Calculated properties

## silver metaborate [C2/c]
r2SCAN+rVV10 results
D_calc: 5.220 g/cm3
average distance from each atom to its closest neighbor: 1.649 Å
lattice parameter a: 6.251 Å
lattice constant b: 8.130 Å
lattice parameter c: 4.037 Å
∠(a, c) of the conventional cell: 110.8 deg

## NaMgBi [R-3m]
r2SCAN meta-GGA results
D_calc: 4.749 g/cm3
average distance from each atom to its closest neighbor: 3.013 Å
lattice parameter a: 4.938 Å
lattice parameter c: 25.46 Å
average distance from the Bi site to its 8 nearest neighbors: 3.082 Å

## TlBiF4 [R-3m]
r2SCAN meta-GGA results
D_calc: 7.386 g/cm3
average distance from each atom to its closest neighbor: 2.401 Å
lattice parameter a: 4.144 Å
lattice parameter c: 22.20 Å
average distance from the Bi site to its 4 nearest neighbors: 2.340 Å

## Mo6PtRh [Pm-3]
GGA-PBEsol results
D_calc: 12.00 g/cm3
average distance from each atom to its closest neighbor: 2.529 Å
lattice parameter a: 4.945 Å
average distance from the Rh site to its 12 nearest neighbors: 2.759 Å

## VPd3Au2 [Cmmm]
r2SCAN meta-GGA results
remark: not the ground state
D_calc: 13.53 g/cm3
average distance from each atom to its closest neighbor: 2.752 Å
lattice parameter a: 4.008 Å
lattice constant b: 12.10 Å
lattice parameter c: 3.868 Å
average distance from the V site to its 12 nearest neighbors: 2.779 Å

## Na2CdSnSeS3 [P1]
r2SCAN meta-GGA results
D_calc: 3.403 g/cm3
average distance from each atom to its closest neighbor: 2.528 Å
lattice parameter a: 6.497 Å
lattice constant b: 6.557 Å
lattice parameter c: 6.891 Å
avg. distance from S to its 4 NNs: 2.627 Å

## Mg2GeO4 [Fd-3m]
r2SCAN meta-GGA results
D_calc: 4.386 g/cm3
average distance from each atom to its closest neighbor: 1.863 Å
lattice parameter a: 8.248 Å
avg. distance from Ge to its 4 NNs: 1.782 Å
observed: density 4.389 g/cm³ (spinel, single crystal, 298 K), a = 8.255 Å (spinel, high-pressure phase)

## Cs3KPt2H4 [P-4m2]
r2SCAN meta-GGA results
D_calc: 4.760 g/cm3
average distance from each atom to its closest neighbor: 2.196 Å
lattice parameter a: 5.958 Å
lattice parameter c: 8.177 Å
average distance from the Cs site to its 4 nearest neighbors: 3.011 Å

## Ti2Pt2Pd2InAl [P-4m2]
r2SCAN meta-GGA results
D_calc: 11.08 g/cm3
average distance from each atom to its closest neighbor: 2.689 Å
lattice parameter a: 4.329 Å
lattice parameter c: 6.725 Å
average distance from the Pd site to its 13 nearest neighbors: 2.866 Å

## BaCa3Pd [Pm-3m]
r2SCAN meta-GGA results
D_calc: 3.105 g/cm3
average distance from each atom to its closest neighbor: 3.138 Å
lattice parameter a: 5.796 Å
average distance from the Ca site to its 2 nearest neighbors: 2.898 Å

## LiYTe2 [R-3m]
r2SCAN meta-GGA results
D_calc: 5.029 g/cm3
average distance from each atom to its closest neighbor: 3.066 Å
lattice parameter a: 4.348 Å
lattice parameter c: 21.24 Å
average distance from the Y site to its 6 nearest neighbors: 3.084 Å

## LuCu2O4 [I4_1/a]
r2SCAN meta-GGA results
D_calc: 8.277 g/cm3
average distance from each atom to its closest neighbor: 1.934 Å
lattice parameter a: 5.564 Å
lattice parameter c: 9.488 Å
avg. distance from Lu to its 8 NNs: 2.331 Å

## AgZrSe2 [P-3m1]
r2SCAN meta-GGA results
D_calc: 6.833 g/cm3
average distance from each atom to its closest neighbor: 2.768 Å
lattice parameter a: 3.830 Å
lattice parameter c: 6.830 Å
average distance from the Ag site to its 6 nearest neighbors: 2.847 Å

## ZrNb2WS8 [P3m1]
r2SCAN+D3(BJ) results
D_calc: 5.009 g/cm3
average distance from each atom to its closest neighbor: 2.479 Å
lattice parameter a: 3.344 Å
lattice parameter c: 24.55 Å
average distance from the W site to its 6 nearest neighbors: 2.446 Å

## GaAlSe3 [R32]
r2SCAN meta-GGA results
D_calc: 5.272 g/cm3
average distance from each atom to its closest neighbor: 2.528 Å
lattice parameter a: 6.453 Å
lattice parameter c: 17.48 Å
average distance from the Se site to its 4 nearest neighbors: 2.583 Å

## LaNiIn3 [I-4m2]
r2SCAN meta-GGA results
D_calc: 7.564 g/cm3
average distance from each atom to its closest neighbor: 2.880 Å
lattice parameter a: 4.500 Å
lattice parameter c: 11.76 Å
average distance from the In site to its first coordination shell: 2.739 Å

## CuHf2As3 [P-4m2]
r2SCAN meta-GGA results
D_calc: 9.921 g/cm3
average distance from each atom to its closest neighbor: 2.676 Å
lattice parameter a: 3.674 Å
lattice parameter c: 8.002 Å
average distance from the As site to its first coordination shell: 2.734 Å

## hcp Ni [P63/mmc]
r2SCAN meta-GGA results
D_calc: 9.249 g/cm3
average distance from each atom to its closest neighbor: 2.443 Å
lattice parameter a: 2.443 Å
lattice parameter c: 4.077 Å
average distance from the Ni site to its 12 nearest neighbors: 2.461 Å
observed: a = 2.5, c = 4.09 Å (α, hcp); Ni (fcc, Fm-3m): density 8.85 g/cm³

## GaAl2PN2 [P3m1]
GGA-PBEsol results
D_calc: 3.714 g/cm3
average distance from each atom to its closest neighbor: 1.991 Å
lattice parameter a: 3.335 Å
lattice parameter c: 8.480 Å
average distance from the N site to its 4 nearest neighbors: 1.987 Å

## AgCr4NiTe8 [F-43m]
GGA-PBEsol results
D_calc: 6.843 g/cm3
average distance from each atom to its closest neighbor: 2.583 Å
lattice parameter a: 11.06 Å
average distance from the Te site to its 4 nearest neighbors: 2.649 Å

## BaO3 [Aea2]
HSE06 hybrid DFT results
D_calc: 4.536 g/cm3
average distance from each atom to its closest neighbor: 1.746 Å
lattice constant b: 7.061 Å
lattice parameter c: 6.382 Å
average distance from the Ba site to its 12 nearest neighbors: 2.980 Å

## Ag3Ge [Pm-3m]
r2SCAN meta-GGA results
D_calc: 9.479 g/cm3
average distance from each atom to its closest neighbor: 2.906 Å
lattice parameter a: 4.110 Å
average distance from the Ag site to its 12 nearest neighbors: 2.906 Å

## Sr4Sn2TeSe5 [C2/m]
r2SCAN meta-GGA results
D_calc: 4.927 g/cm3
average distance from each atom to its closest neighbor: 3.041 Å
lattice parameter a: 23.04 Å
lattice constant b: 4.445 Å
lattice parameter c: 7.758 Å
∠(a, c) of the conventional cell: 109.6 deg

## CsKRb2Te2 [P-3m1]
GGA-PBEsol results
D_calc: 4.000 g/cm3
average distance from each atom to its closest neighbor: 3.635 Å
lattice parameter a: 6.025 Å
lattice parameter c: 7.897 Å
average distance from the Rb site to its 7 nearest neighbors: 3.735 Å

## NiAs-type scandium monotelluride [P6_3/mmc], uniaxial [11-20] strain of +3%
r2SCAN meta-GGA results
D_calc: 5.514 g/cm3
average distance from each atom to its closest neighbor: 2.951 Å
shortest Te–neighbor distance in the first coordination shell: 2.951 Å
longest Te bond length in the first coordination shell: 2.968 Å
observed: unstrained ScTe (hexagonal, P63/mmc): density 5.65 g/cm³ (298 K)

## SrGaH5 [P2_1]
GGA-PBEsol results
D_calc: 3.351 g/cm3
average distance from each atom to its closest neighbor: 1.835 Å
lattice parameter a: 4.702 Å
lattice constant b: 4.208 Å
lattice parameter c: 8.134 Å
∠(a, c) of the conventional cell: 90.03 deg

## NbTa2Ru3 [Cmmm]
r2SCAN meta-GGA results
D_calc: 13.20 g/cm3
average distance from each atom to its closest neighbor: 2.679 Å
lattice parameter a: 3.133 Å
lattice constant b: 13.75 Å
lattice parameter c: 4.426 Å
avg. distance from Ta to its 8 NNs: 2.745 Å

## B5Al3P5As3 [P3m1]
r2SCAN meta-GGA results
D_calc: 3.428 g/cm3
average distance from each atom to its closest neighbor: 2.086 Å
lattice parameter a: 3.482 Å
lattice parameter c: 23.75 Å
average distance from the B site to its 4 nearest neighbors: 2.089 Å

## FeSi-type RuGe, uniaxial [110] strain of -1%
r2SCAN meta-GGA results
D_calc: 10.13 g/cm3
average distance from each atom to its closest neighbor: 2.446 Å
shortest Ru–neighbor distance in the first coordination shell: 2.441 Å
longest Ru bond length in the first coordination shell: 2.977 Å
mean ε_trans: 0.291 %

## MgTlAsCl6 [P312]
HSE06 hybrid DFT results
D_calc: 3.217 g/cm3
average distance from each atom to its closest neighbor: 2.587 Å
lattice parameter a: 6.519 Å
lattice parameter c: 7.242 Å
average distance from the As site to its 6 nearest neighbors: 2.501 Å

## TiWSi2 [Pmn2_1]
r2SCAN meta-GGA results
D_calc: 8.291 g/cm3
average distance from each atom to its closest neighbor: 2.509 Å
lattice parameter a: 3.980 Å
lattice constant b: 6.021 Å
lattice parameter c: 4.812 Å
average distance from the W site to its 7 nearest neighbors: 2.545 Å

## MgCd2ZnS2O2 [Pm]
HSE06 hybrid DFT results
D_calc: 4.718 g/cm3
average distance from each atom to its closest neighbor: 2.136 Å
lattice parameter a: 5.811 Å
lattice constant b: 3.837 Å
lattice parameter c: 6.482 Å
∠(a, c) of the conventional cell: 90.32 deg